NaIrS2 (P6_3/mmc) was studied in HSE06 hybrid DFT, where its computed Eg (direct) equals 2.12 eV.